Calculated properties

## amorphous InGaZnO4 of low density (5.24 g/cm³), O atom (bonded to 2 Ga and 1 Zn; 3.74 Å from the defect) at an O vacancy holding one H (charge -1; as H on metal; the missing O was bonded to 2 In and 2 Zn; nearest metals In at 1.5 Å, In at 2.1 Å, Zn at 2.5 Å, Zn at 2.6 Å and Ga at 3.9 Å)
r2SCAN meta-GGA results
remark: not checked against measurements; a learned potential made the glass; metals trap two of the electrons, and in HSE06 such forms are almost never as stable as charge +1; without the cell's charged background, about 0.2 eV higher per unit of positive charge; with the core hole its sign may differ
O 1s XPS binding energy shift (initial-state approximation) referenced to the mean of all O sites in the defect-free film: -0.47 eV
initial-state ΔBE(O 1s) vs. the same atom without the defect: 0.01 eV

## amorphous In-Ga-Zn oxide (In:Ga:Zn = 5:1:6), O atom (bonded to 2 In and 2 Zn; to 1 In and 2 Zn without the defect; 2.81 Å from the defect) at an O vacancy holding one H (charge -1; as H on metal; the missing O was bonded to 2 In and 2 Zn; nearest metals Zn at 2.0 Å, Zn at 2.1 Å, In at 2.1 Å, In at 2.3 Å and In at 3.7 Å)
r2SCAN meta-GGA results
remark: not checked against measurements; a learned potential made the glass; metals trap two of the electrons, and in HSE06 such forms are almost never as stable as charge +1; includes a lasting rearrangement of the glass; without the cell's charged background, about 0.2 eV higher per unit of positive charge; with the core hole its sign may differ
O 1s XPS binding energy shift (initial-state approximation) referenced to the mean of all O sites in the defect-free film: -0.01 eV
initial-state ΔBE(O 1s) vs. the same atom without the defect: 0.24 eV

## non-crystalline In–Ga–Zn oxide with [In]:[Ga]:[Zn] = 3:1:2, O atom (bonded to 3 In; to 4 In without the defect; 3.44 Å from the defect) at interstitial H (charge -1; as a hydroxyl; nearest metals Zn at 2.5 Å, Ga at 2.6 Å, Zn at 2.6 Å, Zn at 2.6 Å and In at 2.7 Å)
r2SCAN meta-GGA results
remark: not checked against measurements; a learned potential made the glass; it may ionize in a larger cell; metals trap two of the electrons, and in HSE06 such forms are almost never as stable as charge +1; includes a lasting rearrangement of the glass; without the cell's charged background, about 0.2 eV higher per unit of positive charge; with the core hole its sign may differ
O 1s XPS binding energy shift (initial-state approximation) referenced to the mean of all O sites in the defect-free film: -0.23 eV
initial-state ΔBE(O 1s) vs. the same atom without the defect: -0.43 eV

## non-crystalline Ga<sub>2</sub>O<sub>3</sub>, O atom (bonded to 3 Ga; 3.52 Å from the defect) at an O vacancy (charge +2; the missing O was bonded to 3 Ga; nearest metals Ga at 2.1 Å, Ga at 2.4 Å, Ga at 3.0 Å, Ga at 3.2 Å and Ga at 3.5 Å)
r2SCAN meta-GGA results
remark: not checked against measurements; a learned potential made the glass; the structure isn't a minimum in HSE06; includes a lasting rearrangement of the glass; without the cell's charged background, about 0.2 eV higher per unit of positive charge; with the core hole its sign may differ
O 1s XPS binding energy shift (initial-state approximation) referenced to the mean of all O sites in the defect-free film: 0.66 eV
initial-state ΔBE(O 1s) vs. the same atom without the defect: 0.06 eV

## amorphous In-Zn mixed oxide with a molar In-to-Zn ratio of 2:1, O atom (bonded to 3 In; 3.66 Å from the defect) at an O vacancy holding two H (charge 0; as two H on metals; the missing O was bonded to 2 In and 2 Zn; nearest metals In at 2.1 Å, Zn at 2.2 Å, Zn at 2.3 Å, In at 2.3 Å and Zn at 3.3 Å)
r2SCAN meta-GGA results
remark: not checked against measurements; a learned potential made the glass; with the core hole its sign may differ
O 1s XPS binding energy shift (initial-state approximation) referenced to the mean of all O sites in the defect-free film: -0.18 eV
initial-state ΔBE(O 1s) vs. the same atom without the defect: 0.03 eV

## non-crystalline In–Ga–Zn oxide with [In]:[Ga]:[Zn] = 10:1:1, O atom (bonded to 4 In; 3.75 Å from the defect) at interstitial H (charge -1; as a hydroxyl; nearest metals In at 2.6 Å, In at 2.7 Å, In at 2.7 Å, In at 2.8 Å and In at 2.9 Å)
r2SCAN meta-GGA results
remark: not checked against measurements; a learned potential made the glass; it may ionize in a larger cell; metals trap two of the electrons, and in HSE06 such forms are almost never as stable as charge +1; without the cell's charged background, about 0.2 eV higher per unit of positive charge; with the core hole its sign may differ
O 1s XPS binding energy shift (initial-state approximation) referenced to the mean of all O sites in the defect-free film: 0.41 eV
initial-state ΔBE(O 1s) vs. the same atom without the defect: 0.12 eV

## non-crystalline In–Ga–Zn oxide with [In]:[Ga]:[Zn] = 1:3:2, O atom (neighbours Ga at 1.83 Å (which has 4 O), Ga at 1.87 Å (4 O), Zn at 1.97 Å (4 O); 2.55 Å from the defect) at an O vacancy holding one H (charge +1; as H on metal; the missing O was bonded to 3 Ga and 1 Zn; nearest metals Ga at 1.8 Å, Ga at 2.2 Å, Ga at 2.3 Å, Zn at 2.3 Å and Ga at 2.9 Å)
r2SCAN meta-GGA results
remark: not checked against measurements; a learned potential made the glass; without the cell's charged background, about 0.2 eV higher per unit of positive charge; with the core hole its sign may differ
O 1s XPS binding energy shift (initial-state approximation) referenced to the mean of all O sites in the defect-free film: 0.39 eV
initial-state ΔBE(O 1s) vs. the same atom without the defect: 0.54 eV

## amorphous In-Ga mixed oxide with a molar In-to-Ga ratio of 1:1, O atom (bonded to 3 In and 1 Ga; 3.18 Å from the defect) at interstitial H (charge -1; as H on metal; nearest metals In at 1.8 Å, Ga at 2.1 Å, In at 2.3 Å, Ga at 3.3 Å and In at 3.4 Å)
r2SCAN meta-GGA results
remark: not checked against measurements; a learned potential made the glass; usually not the lowest form at this charge; without the cell's charged background, about 0.2 eV higher per unit of positive charge; with the core hole its sign may differ
O 1s XPS binding energy shift (initial-state approximation) referenced to the mean of all O sites in the defect-free film: -0.20 eV
initial-state ΔBE(O 1s) vs. the same atom without the defect: -0.18 eV

## non-crystalline In–Ga–Zn oxide with [In]:[Ga]:[Zn] = 2:2:1, O atom (bonded to 3 In and 1 Ga; to 2 In and 1 Ga without the defect; 3.49 Å from the defect) at interstitial H (charge +1; as a hydroxyl; nearest metals Zn at 2.3 Å, In at 2.5 Å, Zn at 2.6 Å, In at 2.6 Å and In at 2.8 Å)
r2SCAN meta-GGA results
remark: not checked against measurements; a learned potential made the glass; without the cell's charged background, about 0.2 eV higher per unit of positive charge; with the core hole its sign may differ
O 1s XPS binding energy shift (initial-state approximation) referenced to the mean of all O sites in the defect-free film: 0.28 eV
initial-state ΔBE(O 1s) vs. the same atom without the defect: 0.65 eV

## amorphous In-Ga mixed oxide with a molar In-to-Ga ratio of 2:1, O atom (bonded to 3 In and 1 Ga; 3.12 Å from the defect) at an O vacancy holding one H (charge +1; as H on metal; the missing O was bonded to 2 In and 1 Ga; nearest metals Ga at 1.9 Å, In at 2.0 Å, In at 2.1 Å, Ga at 3.4 Å and In at 3.6 Å)
r2SCAN meta-GGA results
remark: not checked against measurements; a learned potential made the glass; without the cell's charged background, about 0.2 eV higher per unit of positive charge; with the core hole its sign may differ
O 1s XPS binding energy shift (initial-state approximation) referenced to the mean of all O sites in the defect-free film: 0.13 eV
initial-state ΔBE(O 1s) vs. the same atom without the defect: 0.03 eV

## amorphous In-Ga-Zn oxide (In:Ga:Zn = 1:3:6), O atom (bonded to 1 Ga and 3 Zn; 3.05 Å from the defect) at interstitial H (charge -1; as H on metal; nearest metals Ga at 1.6 Å, In at 2.4 Å, Zn at 2.9 Å, Ga at 2.9 Å and Ga at 3.0 Å)
r2SCAN meta-GGA results
remark: not checked against measurements; a learned potential made the glass; usually not the lowest form at this charge; without the cell's charged background, about 0.2 eV higher per unit of positive charge; with the core hole its sign may differ
O 1s XPS binding energy shift (initial-state approximation) referenced to the mean of all O sites in the defect-free film: 0.37 eV
initial-state ΔBE(O 1s) vs. the same atom without the defect: 0.01 eV

## non-crystalline In–Ga–Zn oxide with [In]:[Ga]:[Zn] = 5:1:3, O atom (bonded to 2 In, 1 Ga and 1 Zn; 3.09 Å from the defect) at an O vacancy (charge 0; the missing O was bonded to 3 In and 1 Ga; nearest metals In at 2.0 Å, In at 2.1 Å, In at 2.3 Å, Ga at 2.6 Å and In at 3.5 Å)
r2SCAN meta-GGA results
remark: not checked against measurements; a learned potential made the glass; it may ionize in a larger cell; with the core hole its sign may differ
O 1s XPS binding energy shift (initial-state approximation) referenced to the mean of all O sites in the defect-free film: -0.03 eV
initial-state ΔBE(O 1s) vs. the same atom without the defect: -0.07 eV

## amorphous Ga-Zn mixed oxide with a molar Ga-to-Zn ratio of 1:5, O atom (bonded to 1 Ga and 2 Zn; 2.85 Å from the defect) at interstitial H (charge +1; as a hydroxyl; nearest metals Zn at 2.4 Å, Zn at 2.5 Å, Zn at 2.5 Å, Zn at 2.6 Å and Zn at 2.6 Å)
r2SCAN meta-GGA results
remark: not checked against measurements; a learned potential made the glass; without the cell's charged background, about 0.2 eV higher per unit of positive charge; with the core hole its sign may differ
O 1s XPS binding energy shift (initial-state approximation) referenced to the mean of all O sites in the defect-free film: -0.33 eV
initial-state ΔBE(O 1s) vs. the same atom without the defect: 0.08 eV

## amorphous In-Ga-Zn oxide (In:Ga:Zn = 1:2:1), O atom (bonded to 1 In, 1 Ga and 2 Zn; 3.75 Å from the defect) at interstitial H (charge +1; as a hydroxyl; nearest metals Zn at 2.4 Å, Zn at 2.5 Å, Zn at 2.7 Å, Ga at 3.1 Å and Ga at 3.1 Å)
r2SCAN meta-GGA results
remark: not checked against measurements; a learned potential made the glass; without the cell's charged background, about 0.2 eV higher per unit of positive charge; with the core hole its sign may differ
O 1s XPS binding energy shift (initial-state approximation) referenced to the mean of all O sites in the defect-free film: 0.24 eV
initial-state ΔBE(O 1s) vs. the same atom without the defect: 0.15 eV

## non-crystalline In–Ga–Zn oxide with [In]:[Ga]:[Zn] = 4:1:1, O atom (bonded to 4 In; 3.11 Å from the defect) at interstitial H (charge -1; as a hydroxyl; nearest metals Ga at 2.4 Å, In at 2.6 Å, In at 2.7 Å, In at 2.8 Å and In at 3.2 Å)
r2SCAN meta-GGA results
remark: not checked against measurements; a learned potential made the glass; metals trap two of the electrons, and in HSE06 such forms are almost never as stable as charge +1; includes a lasting rearrangement of the glass; without the cell's charged background, about 0.2 eV higher per unit of positive charge; with the core hole its sign may differ
O 1s XPS binding energy shift (initial-state approximation) referenced to the mean of all O sites in the defect-free film: -0.32 eV
initial-state ΔBE(O 1s) vs. the same atom without the defect: -0.06 eV

## amorphous Ga-Zn mixed oxide with a molar Ga-to-Zn ratio of 1:2, O atom (bonded to 1 Ga and 3 Zn; 3.09 Å from the defect) at interstitial H (charge +1; as a hydroxyl; nearest metals Zn at 2.5 Å, Zn at 2.5 Å, Zn at 2.7 Å, Zn at 2.9 Å and Zn at 3.2 Å)
r2SCAN meta-GGA results
remark: not checked against measurements; a learned potential made the glass; includes a lasting rearrangement of the glass; without the cell's charged background, about 0.2 eV higher per unit of positive charge; with the core hole its sign may differ
O 1s XPS binding energy shift (initial-state approximation) referenced to the mean of all O sites in the defect-free film: -0.29 eV
initial-state ΔBE(O 1s) vs. the same atom without the defect: -0.01 eV